Relaxed structures from a DFT study of Si on La's site next to interstitial H in La2O3 (P-3m1)

They can include metastable forms, forms that only their symmetry keeps from distorting, and reference structures, such as a clean host or a free molecule. Many lattices were held, and may come from another functional. Learned potentials proposed many of the starting structures, and made any amorphous part.

A supercell with the defect (1 H, 95 La, 144 O and 1 Si atoms, charge +2), relaxed in r2SCAN:
241
Lattice="-11.8057 0 -12.254 11.8057 0 -12.254 -11.8057 -13.6321 0" pbc="T T T"
O -0.297 -0.194 -24.367
La -5.925 -7.92 -22.994
La -3.959 -4.547 -22.997
La -1.985 -1.135 -22.957
O -9.835 -12.504 -22.38
O -7.836 -9.069 -22.278
O -5.92 -5.68 -22.337
O -3.977 -2.307 -22.316
O -0.004 -2.324 -22.275
O -11.79 -11.373 -20.546
O -7.888 -11.344 -20.546
O -9.843 -7.943 -20.495
O -5.889 -7.935 -20.538
O -3.949 -4.556 -20.53
O -1.988 -1.133 -20.479
O 1.944 -1.134 -20.546
La -13.761 -12.476 -19.885
La -9.84 -12.498 -19.887
La -11.808 -9.101 -19.882
La -7.867 -9.077 -19.865
La -3.958 -9.097 -19.898
La -5.916 -5.685 -19.876
La -1.999 -5.702 -19.877
La -3.951 -2.286 -19.881
La -0.011 -2.291 -19.862
O -11.8 -13.625 -18.357
O -13.792 -10.222 -18.382
O -9.843 -10.231 -18.359
O -5.886 -10.221 -18.391
O -7.861 -6.787 -18.365
O -3.925 -6.834 -18.364
O -5.946 -3.366 -18.352
O -1.985 -3.437 -18.357
O 1.969 -3.414 -18.396
O 3.944 0.001 -18.395
O -15.828 -13.6 -18.327
La -15.742 -11.358 -16.875
La -11.796 -11.363 -16.869
La -7.867 -11.358 -16.863
La -5.886 -7.953 -16.863
La -13.777 -7.941 -16.867
La -9.844 -7.947 -16.875
La -0.007 -4.554 -16.864
La -7.868 -4.547 -16.874
La -3.927 -4.544 -16.855
La -5.924 -1.114 -16.87
La -1.977 -1.134 -16.866
La 1.961 -1.134 -16.867
La 5.909 -1.138 -16.866
La -3.905 -11.378 -16.843
La -1.945 -7.972 -16.844
O -13.784 -12.494 -16.21
O -9.828 -12.497 -16.206
O -5.883 -12.493 -16.21
O -17.783 -12.42 -16.155
O 0.004 -9.202 -16.161
O -15.755 -9.083 -16.207
O -11.811 -9.082 -16.213
O -7.867 -9.081 -16.217
O -3.917 -9.104 -16.192
O -9.847 -5.665 -16.209
O -5.904 -5.676 -16.208
O -1.969 -5.702 -16.195
O 1.967 -5.689 -16.233
O -3.958 -2.262 -16.208
O -0.012 -2.278 -16.215
O 3.941 -2.272 -16.219
O -7.968 -2.242 -16.165
O 1.964 -7.945 -14.481
O -15.753 -11.358 -14.423
O -11.805 -11.361 -14.423
O -7.857 -11.358 -14.421
O -3.888 -11.385 -14.394
O -5.876 -7.96 -14.423
O -1.919 -7.986 -14.396
O -13.788 -7.945 -14.423
O -9.84 -7.933 -14.427
O 0 -4.552 -14.423
O -11.803 -4.489 -14.403
O -7.872 -4.532 -14.435
O -3.932 -4.54 -14.412
O 3.93 -4.547 -14.429
O -5.933 -1.117 -14.447
O -1.982 -1.134 -14.412
O 1.963 -1.138 -14.426
O 5.91 -1.134 -14.42
O -9.773 -0.433 -14.225
La -17.691 -12.482 -13.776
La -13.77 -12.488 -13.771
La -9.829 -12.494 -13.768
La -5.879 -12.492 -13.765
La -15.756 -9.07 -13.778
La -11.809 -9.081 -13.775
La -7.865 -9.082 -13.775
La -3.907 -9.105 -13.768
La -13.764 -5.659 -13.764
La -9.851 -5.668 -13.776
La -5.902 -5.687 -13.767
La -1.961 -5.706 -13.76
La 1.969 -5.692 -13.775
La -7.864 -2.303 -13.776
La -3.957 -2.266 -13.772
La -0.001 -2.276 -13.772
La 3.937 -2.274 -13.773
La 7.88 -2.274 -13.769
La -1.883 -12.541 -13.723
La 0.083 -9.147 -13.735
La -11.799 -2.18 -13.714
H -20.201 -13.407 -12.853
O -17.876 -10.333 -12.377
O -1.78 -10.335 -12.371
O -9.821 -3.205 -12.387
O -15.834 -13.601 -12.296
O -13.775 -10.225 -12.258
O -9.836 -10.213 -12.261
O -5.903 -10.22 -12.258
O 0.02 -6.854 -12.259
O -15.759 -6.827 -12.258
O -11.812 -6.803 -12.268
O -7.857 -6.798 -12.274
O -3.927 -6.806 -12.259
O 3.918 -6.85 -12.271
O -13.751 -3.389 -12.266
O -5.978 -3.352 -12.31
O 1.967 -3.401 -12.254
O 5.894 -3.409 -12.253
O 7.92 0 -12.262
O -1.968 -3.407 -12.236
O -7.747 -0.059 -12.178
O -0.008 -0.002 -12.249
O 3.924 -0.001 -12.248
O 1.994 -9.872 -12.128
La -15.764 -11.384 -10.754
La -11.824 -11.351 -10.773
La 0.014 -11.374 -10.771
La -7.864 -11.345 -10.772
La -13.804 -7.965 -10.767
La -9.84 -7.93 -10.781
La -5.877 -7.948 -10.773
La 0.013 -4.538 -10.754
La 3.922 -4.536 -10.751
La -1.956 -1.156 -10.774
La 1.972 -1.129 -10.766
La 5.9 -1.15 -10.766
La -3.93 -11.382 -10.745
La -19.718 -11.291 -10.74
La -1.93 -7.941 -10.741
La 1.959 -7.944 -10.711
La -11.857 -4.559 -10.729
La -3.898 -4.556 -10.746
La -7.843 -4.527 -10.738
La -9.918 -1.144 -10.731
La -5.886 -1.143 -10.702
O -17.75 -12.485 -10.083
O -13.8 -12.507 -10.123
O -9.845 -12.482 -10.105
O -5.894 -12.498 -10.112
O -15.787 -9.111 -10.133
O -11.81 -9.075 -10.111
O -7.866 -9.068 -10.113
O -3.895 -9.101 -10.139
O -13.796 -5.69 -10.085
O -5.888 -5.657 -10.101
O -1.952 -5.689 -10.087
O -9.838 -5.628 -10.137
O 1.969 -5.634 -10.061
O -7.894 -2.251 -10.078
O -3.942 -2.281 -10.097
O 0.005 -2.267 -10.099
O 3.932 -2.27 -10.094
O -1.974 -12.458 -10.037
O -0.031 -9.11 -10.041
O -15.752 -11.367 -8.317
O -11.825 -11.355 -8.306
O -7.867 -11.348 -8.304
O -3.949 -11.346 -8.294
O -13.799 -7.975 -8.317
O -9.84 -7.922 -8.34
O -5.88 -7.947 -8.329
O -1.971 -7.942 -8.292
O -11.825 -4.588 -8.27
O -7.859 -4.549 -8.296
O -3.91 -4.542 -8.29
O -0.005 -4.537 -8.302
O 3.936 -4.538 -8.288
O -5.884 -1.132 -8.273
O -1.977 -1.146 -8.338
O 1.971 -1.127 -8.281
O 5.902 -1.133 -8.317
La -13.804 -12.516 -7.683
La -9.845 -12.478 -7.715
La -5.887 -12.504 -7.678
La -11.808 -9.059 -7.689
La -3.92 -9.077 -7.652
La -7.866 -9.049 -7.694
La -9.834 -5.663 -7.652
La -0.022 -2.279 -7.675
La 3.957 -2.279 -7.676
La -17.737 -12.477 -7.637
La -5.878 -5.674 -7.638
La -1.946 -5.69 -7.62
La 1.96 -5.675 -7.63
La -7.884 -2.261 -7.636
La -3.929 -2.279 -7.628
O -15.658 -13.612 -6.093
O -7.857 -13.625 -6.117
O -13.742 -10.259 -6.104
O -9.839 -10.228 -6.149
O -5.954 -10.233 -6.109
O -11.807 -6.899 -6.092
O -7.872 -6.876 -6.114
O -3.939 -6.815 -6.125
O -0.017 -6.787 -6.116
O -5.888 -3.423 -6.128
O -1.909 -3.352 -6.094
O 1.957 -3.362 -6.109
O -0.009 0 -6.136
La -11.85 -11.344 -4.797
La -7.83 -11.333 -4.804
La 1.975 -1.187 -4.821
La -9.845 -7.972 -4.627
La -5.93 -7.966 -4.596
La -7.872 -4.545 -4.617
La -3.943 -4.548 -4.603
La -0.001 -4.509 -4.586
La -1.947 -1.126 -4.61
O -9.835 -12.511 -4.076
O -5.909 -5.696 -3.952
O -1.957 -5.662 -3.95
O -3.927 -2.272 -3.966
O -13.676 -12.445 -3.891
O -7.881 -9.2 -3.906
O 0.12 -2.194 -3.881
Si -9.841 -12.475 -2.405
O -5.948 -7.979 -2.154
O -3.943 -4.549 -2.166
O -1.968 -1.144 -2.213
O -11.245 -11.675 -2.083
O -8.434 -11.687 -2.047
La -7.952 -9.134 -1.479
La -5.916 -5.697 -1.512

A supercell with the defect (95 La, 144 O and 1 Si atoms, charge +1), relaxed in r2SCAN:
240
Lattice="-11.8057 0 -12.254 11.8057 0 -12.254 -11.8057 -13.6321 0" pbc="T T T"
La -5.937 -7.936 -22.996
La -3.958 -4.549 -22.997
La -1.97 -1.134 -22.963
O -9.838 -12.496 -22.394
O -7.84 -9.104 -22.298
O -5.921 -5.686 -22.338
O -3.969 -2.305 -22.316
O 0.025 -2.296 -22.292
O -11.79 -11.367 -20.553
O -7.885 -11.368 -20.554
O 1.969 -1.118 -20.554
O -9.838 -7.945 -20.504
O -5.897 -7.94 -20.546
O -3.952 -4.556 -20.529
O -1.982 -1.13 -20.484
La -13.76 -12.471 -19.886
La -9.838 -12.494 -19.896
La -11.807 -9.099 -19.885
La -7.869 -9.099 -19.885
La -3.955 -9.088 -19.899
La -5.922 -5.688 -19.875
La -1.989 -5.689 -19.884
La -3.943 -2.285 -19.884
La 0.012 -2.272 -19.886
O -11.798 -13.621 -18.36
O -7.878 -13.621 -18.36
O -13.785 -10.218 -18.39
O -9.838 -10.229 -18.365
O -5.89 -10.218 -18.391
O -7.862 -6.791 -18.368
O -3.935 -6.829 -18.367
O -1.978 -3.438 -18.366
O 1.968 -3.407 -18.402
O -15.825 -13.602 -18.331
O -5.951 -3.369 -18.348
La -11.806 -11.36 -16.864
La -7.871 -11.36 -16.864
La -13.781 -7.948 -16.863
La -9.837 -7.939 -16.876
La -5.895 -7.947 -16.864
La -3.927 -4.549 -16.86
La -0.006 -4.545 -16.871
La -5.914 -1.125 -16.873
La -1.97 -1.136 -16.874
La 1.968 -1.125 -16.872
La 5.905 -1.135 -16.874
La -15.77 -11.376 -16.845
La -3.908 -11.375 -16.845
La -1.945 -7.97 -16.846
La -7.867 -4.514 -16.844
O -13.793 -12.492 -16.21
O -9.838 -12.489 -16.199
O -5.883 -12.491 -16.21
O -17.808 -12.44 -16.153
O 0.007 -9.192 -16.165
O -15.756 -9.098 -16.199
O -11.806 -9.08 -16.213
O -7.869 -9.079 -16.213
O -3.921 -9.096 -16.199
O -9.837 -5.655 -16.204
O -5.914 -5.669 -16.203
O -1.963 -5.701 -16.203
O 1.967 -5.68 -16.235
O -3.938 -2.274 -16.226
O -0.005 -2.273 -16.217
O 3.941 -2.273 -16.217
O -7.966 -2.21 -16.16
O 1.967 -7.935 -14.489
O -5.892 -1.143 -14.48
O -15.787 -11.381 -14.4
O -11.817 -11.357 -14.42
O -7.859 -11.357 -14.42
O -3.889 -11.379 -14.399
O -13.794 -7.953 -14.422
O -5.881 -7.952 -14.422
O -1.923 -7.982 -14.403
O -9.837 -7.921 -14.426
O -11.803 -4.488 -14.406
O -7.872 -4.488 -14.404
O -3.928 -4.549 -14.422
O 0.001 -4.546 -14.427
O 3.935 -4.547 -14.427
O -1.974 -1.134 -14.425
O 1.968 -1.133 -14.427
O 5.91 -1.133 -14.425
O -9.836 -0.476 -14.342
La -13.797 -12.492 -13.768
La -9.838 -12.491 -13.768
La -5.879 -12.491 -13.768
La -15.765 -9.097 -13.774
La -11.809 -9.077 -13.776
La -7.867 -9.076 -13.775
La -3.911 -9.096 -13.773
La -13.761 -5.664 -13.765
La -5.913 -5.664 -13.764
La -1.959 -5.702 -13.762
La 1.968 -5.686 -13.777
La -9.837 -5.642 -13.775
La -3.944 -2.274 -13.773
La -0.001 -2.271 -13.773
La 3.937 -2.271 -13.773
La 7.879 -2.274 -13.773
La -17.802 -12.54 -13.729
La -1.875 -12.54 -13.73
La 0.087 -9.144 -13.738
La -11.798 -2.168 -13.732
La -7.88 -2.168 -13.731
O -17.9 -10.335 -12.376
O -1.778 -10.335 -12.375
O -9.84 -3.18 -12.383
O -13.776 -10.224 -12.256
O -9.837 -10.21 -12.263
O -5.901 -10.224 -12.257
O -15.754 -6.819 -12.254
O -11.819 -6.802 -12.272
O -7.857 -6.802 -12.271
O -3.923 -6.818 -12.254
O 0.016 -6.847 -12.265
O 3.919 -6.848 -12.266
O -13.754 -3.386 -12.264
O -5.919 -3.387 -12.263
O -1.964 -3.407 -12.251
O 1.968 -3.4 -12.258
O 5.9 -3.407 -12.25
O -3.978 -0.001 -12.261
O 0.005 -0.001 -12.251
O 3.93 -0.002 -12.251
O 7.914 0 -12.262
O 1.967 -9.856 -12.164
O -7.556 -0.179 -12.151
O 11.492 -0.179 -12.149
La -19.692 -11.368 -10.78
La 0.016 -11.369 -10.781
La -11.816 -11.347 -10.773
La -7.86 -11.347 -10.772
La -13.803 -7.955 -10.77
La -5.872 -7.955 -10.77
La -9.838 -7.921 -10.787
La 0.011 -4.537 -10.751
La 3.924 -4.538 -10.751
La -1.97 -1.151 -10.764
La 5.904 -1.153 -10.764
La -9.839 -1.121 -10.775
La 1.968 -1.13 -10.766
La -15.749 -11.387 -10.748
La -3.928 -11.388 -10.749
La 1.967 -7.952 -10.714
La -1.933 -7.935 -10.742
La -11.848 -4.531 -10.739
La -7.829 -4.533 -10.738
La -3.913 -4.548 -10.742
La -5.901 -1.134 -10.709
O -13.785 -12.5 -10.11
O -9.838 -12.482 -10.105
O -5.893 -12.501 -10.11
O -15.785 -9.107 -10.137
O -11.809 -9.07 -10.114
O -7.867 -9.07 -10.114
O -3.891 -9.108 -10.137
O -13.788 -5.679 -10.085
O -5.888 -5.678 -10.085
O -1.95 -5.684 -10.084
O -9.839 -5.622 -10.147
O 1.968 -5.636 -10.063
O -3.902 -2.302 -10.061
O 0.003 -2.269 -10.095
O 3.932 -2.27 -10.095
O -17.707 -12.457 -10.041
O -1.969 -12.457 -10.041
O -0.031 -9.106 -10.045
O -7.896 -2.298 -10.041
O -15.729 -11.352 -8.3
O -3.947 -11.352 -8.3
O -11.813 -11.348 -8.307
O -7.863 -11.347 -8.307
O -13.798 -7.964 -8.319
O -5.877 -7.963 -8.319
O -9.837 -7.916 -8.347
O -1.972 -7.94 -8.292
O -11.82 -4.57 -8.282
O -7.857 -4.57 -8.282
O -3.918 -4.555 -8.275
O -0.001 -4.537 -8.295
O 3.937 -4.537 -8.294
O -1.969 -1.137 -8.315
O 1.968 -1.129 -8.289
O 5.905 -1.138 -8.315
O -5.889 -1.13 -8.231
La -13.789 -12.508 -7.674
La -9.838 -12.483 -7.709
La -5.887 -12.508 -7.674
La -11.805 -9.054 -7.692
La -7.869 -9.054 -7.692
La -9.838 -5.66 -7.656
La -0.017 -2.277 -7.67
La 3.952 -2.276 -7.671
La -17.721 -12.471 -7.631
La -3.915 -9.087 -7.646
La -5.88 -5.688 -7.629
La -1.947 -5.687 -7.622
La 1.968 -5.677 -7.628
La -7.882 -2.272 -7.633
La -3.927 -2.284 -7.629
O -9.839 -10.214 -6.16
O -15.657 -13.603 -6.079
O -11.811 -13.621 -6.142
O -7.865 -13.622 -6.141
O -13.733 -10.241 -6.104
O -5.944 -10.242 -6.106
O -11.802 -6.883 -6.107
O -7.873 -6.883 -6.106
O -3.936 -6.83 -6.113
O -0.008 -6.79 -6.114
O -5.894 -3.438 -6.111
O -1.92 -3.369 -6.097
O 1.967 -3.36 -6.109
La -11.846 -11.336 -4.796
La -7.831 -11.335 -4.795
La 1.968 -1.176 -4.794
La -9.839 -7.963 -4.63
La -5.926 -7.97 -4.593
La -7.865 -4.544 -4.617
La -3.943 -4.55 -4.606
La -0.002 -4.515 -4.59
La -1.957 -1.124 -4.621
O -9.838 -12.492 -4.099
O -3.933 -2.275 -3.972
O -13.677 -12.441 -3.9
O -7.879 -9.192 -3.912
O -5.908 -5.701 -3.949
O -1.956 -5.669 -3.949
O 0.092 -2.209 -3.909
Si -9.838 -12.491 -2.418
O -5.947 -7.983 -2.15
O -3.942 -4.55 -2.168
O -1.979 -1.142 -2.226
O -11.24 -11.684 -2.091
O -8.439 -11.681 -2.09
La -7.96 -9.144 -1.483
La -5.912 -5.703 -1.509
